formula; space group; system; method; remark; result
otherwise H-covered Si(110); -; "reaction SiH3* + H* → SiH2* + H2(g) (elimination from an adsorbed fragment; the group's H leaves with the other site's H) at two bonded surface atoms (Ge-SiH3 and Ge-H), 1.25 nm² cell"; transition-state theory on RPBE//r2SCAN+rVV10; "not checked against measurements; may be too high, as the path was followed without spin"; "log10 of the rate constant of crossing the barrier in s⁻¹ (400 °C) -2.4; log10 of the rate constant of crossing the barrier in s⁻¹ (600 °C) 1.1; log10 of the rate constant of crossing the barrier in s⁻¹ (800 °C) 3.3; log10 of the rate constant of crossing the barrier in s⁻¹ (1000 °C) 4.8"
W(110), with half a layer of O in threefold hollows (2×1); -; "band of the antisymmetric W-O stretch of O bonded to three W (the lower in wavenumber of 2 such; 8 modes per cell), 1.1 nm² cell"; PBEsol; such values missed their lab check in r2SCAN+rVV10; harmonic wavenumber (intensity-weighted mean) 390 cm-1
TaN; P-6m2; free-standing 0.75 nm diameter [2-1-10] nanowire, 12 atoms per repeat, as Ta6N6; r²SCAN; magnetic here, unlike the bulk, perhaps spuriously; "mean change in bond length on relaxing from the ideal cut -3.7 %; largest distance between nuclei across the wire 6.1 Å"
α-cristobalite SiO2(101) surface with 4.9 single silanol groups per nm²; -; "C atom (in C2H7HfO3Zn; bonded to 2 H, C and Zn) of the adsorbed product of the step Hf-O-H* + ZnEt2 → Hf-O-ZnEt* + C2H6 (earlier: HfCl4 binds at O-H and loses Cl as HCl, then H2O replaces the grafted group's Cl with OH, releasing HCl (three times)), coverage 0.61 per nm²"; r2SCAN on r2SCAN+rVV10 geometries; the product may have lower forms; "Bader charge of C (ground state) -0.29 e; Bader charge of C (with the core hole, counting its charge) -1.15 e; adsorbate's gain of Bader electrons with the core hole (which overstates the charge transfer) 0.08"